{"formula": "bixbyite In2O3", "case": "tellurium incorporated on the oxygen sublattice, defect charge +1, electron spin 1/2, point symmetry ~C1", "xc": "r²SCAN on HSE06 geometries", "remark": "this charge is never the stable one", "sum of In atomic spin populations [electrons]": 0.13, "sum of O atomic spin populations [electrons]": 0.53, "sum of Te atomic spin populations [electrons]": 0.34}